DFT results

GeHgNa2SSe2Te (space group P1, triclinic) | HISS | volume: 27.3 Å³/atom
SiSe2O6 (space group P21/c) | r2SCAN meta-GGA (remark: doubtful) | hole mass (harmonic mean over directions): 3.145 m_e